Computed values

When the point defect Gd$_{Al}$ in wurtzite AlN (P6$_{3}$mc, no. 186) is calculated with DD-RSH-CAM (remark: 4f levels left out), the transition level above valence band (+1/0) is 0.87 eV and the transition level below conduction band (+1/0) is 5.52 eV.
When the point defect C$_{O}$ in beta-Ga$_{2}$O$_{3}$ (O site with Ga coordination number 3 and average bond distance 1.87 Å, supercell moment 1 μB for charge +1, 0 μB for charge 0) is calculated with r2SCAN (remark: one charge is never the lowest (negative U); this method missed its lab check), the transition level above valence band (+1/0) is 1.11 eV and the transition level below conduction band (+1/0) is 1.92 eV.
When W on Cd's site in zinc-blende CdS (F-43m) is calculated with r²SCAN with HSE06 band edges (remark: spin-orbit coupling matters here, and is left out; less sure for a partly filled d or f shell; a charge may not be stable; an unsure finite-size correction), the transition level above valence band (+4/+3) is 0.11 eV and the transition level below conduction band (+4/+3) is 2.00 eV.
When the point defect N$_{i}$ in hexagonal La$_{2}$O$_{3}$ (P$\bar{3}$m1, no. 164) is calculated with HSE06 (remark: a lower state may be missing; the guest may have taken a host atom's site; r2SCAN misplaces the host's 4f levels; the host's gap may be too narrow; this method missed its lab check), the transition level above valence band (-1/-3) is 3.27 eV and the transition level below conduction band (-1/-3) is 2.01 eV.
We ran HSE06 on the point defect C$_{i}$ in 4H-SiC (net magnetization 0 μB (q = +2), 1 μB (q = +1)) and found that its transition level above valence band (+2/+1) is 1.00 eV and its transition level below conduction band (+2/+1) is 2.14 eV.
We ran rev-vdW-DF2 on C on S's site beside a vacancy of S across the layer in free-standing monolayer 2H-WS$_{2}$ (remark: such values missed their lab check) and found that its transition level above valence band (+1/0) is -0.32 eV, its transition level below conduction band (+1/0) is 2.18 eV, its transition level relative to the vacuum level (+1/0) is -6.25 eV, its transition level above valence band (0/-1) is 1.69 eV, its transition level below conduction band (0/-1) is 0.17 eV and its transition level relative to the vacuum level (0/-1) is -4.24 eV.
We ran r²SCAN+rVV10 with spin–orbit coupling on an in-plane Se divacancy in free-standing puckered monolayer GeSe (remark: such values missed their lab check) and found that its transition level above valence band (+2/+1) is -0.51 eV, its transition level below conduction band (+2/+1) is 2.08 eV, its transition level relative to the vacuum level (+2/+1) is -5.48 eV, its transition level above valence band (-1/-2) is 1.52 eV, its transition level below conduction band (-1/-2) is 0.05 eV and its transition level relative to the vacuum level (-1/-2) is -3.45 eV.
We ran HSE06 on the point defect Cr$_{Al}$ in ordered In$_{0.125}$Al$_{0.875}$N (Cm, no. 8) (ordered compound, not a random alloy, Wyckoff site 4b, 4 × N at d$_{avg}$ = 1.89 Å) (remark: less sure for a partly filled d or f shell; a charge may not be stable; the host's gap may be too narrow; this method missed its lab check) and found that its transition level above valence band (+2/+1) is 0.25 eV and its transition level below conduction band (+2/+1) is 4.30 eV.
We ran DD-RSH-CAM on the point defect Ru$_{Ge}$ in alpha-quartz GeO$_{2}$ (P3$_{1}$21, no. 152) (remark: not converged with the cell's size; less sure for a partly filled d or f shell; the carriers may be the host's own; a charge may not be stable; the host's gap may be too wide) and found that its transition level above valence band (+3/+2) is 1.31 eV and its transition level below conduction band (+3/+2) is 7.36 eV.
We ran HSE06 on the Sn$_{In}$–Zn$_{Ga}$ complex in Ga1 In1 O4 Zn1 (P2/m, no. 10) (cation-ordered phase, lowest-total-energy configuration at each defect charge) (remark: not checked against measurements) and found that its transition level above valence band (+1/0) is 0.40 eV, its pressure coefficient of the transition level's height above the valence band (+1/0) is -16 meV/GPa and its pressure coefficient of the transition level's depth below the conduction band (+1/0) is 39 meV/GPa.
We ran HSE06 on the point defect Si$_{N}$ in wurtzite GaN (P6$_{3}$mc, no. 186) (remark: an unsure finite-size correction; the host's gap may be too narrow; not checked against measurements) and found that its transition level above valence band (+5/+3) is 0.73 eV and its transition level below conduction band (+5/+3) is 2.48 eV.
We ran r2SCAN on the Au$_{Si}$–H$_{i}$ complex in diamond cubic Si (net magnetization 1 μB (q = +1), 2 μB (q = 0)) (remark: the spin is unsure; this method missed its lab check) and found that its transition level above valence band (+1/0) is 0.09 eV and its transition level below conduction band (+1/0) is 0.69 eV.
When the point defect Bi$_{Mo}$ in molybdenite (MoS$_{2}$) (P6$_{3}$/mmc, no. 194) is calculated with HSE06 (remark: spin-orbit coupling matters here, and is left out; a charge may not be stable; this method missed its lab check), the transition level above valence band (-1/-2) is 1.23 eV and the transition level below conduction band (-1/-2) is 0.22 eV.
We ran G0W0@r²SCAN + r²SCAN relaxation energies on the point defect Cu$_{i}$ in rock-salt MgO (remark: a lower state may be missing; less sure for a partly filled d or f shell; the host's gap may be too narrow; not converged with the cell's size; not checked against measurements) and found that its transition level above valence band (+2/+1) is 1.49 eV.
When Co on In's site in wurtzite InN (P63mc) is calculated with r²SCAN with HSE06 band edges (remark: an unsure finite-size correction; less sure for a partly filled d or f shell; a charge may not be stable; this method missed its lab check), the transition level above valence band (+2/+1) is 0.25 eV and the transition level below conduction band (+2/+1) is 0.43 eV.
We ran HSE06 on r²SCAN geometries on one additional Ga atom in an H-free amorphous SiOC network with 9% C (mean over the most stable site of each cell) (remark: not checked against measurements; the glass is a bond-switching model) and found that its transition level above valence band (+1/0) is 3.91 eV.